Simulation summary

According to r2SCAN, NbZn$_{15}$ in P-6m2, no. 187 has an atomic volume of 14.5 Å^3/atom. According to r2SCAN, barium platinate in P6_3cm has an atomic volume of 15.5 Å^3/atom.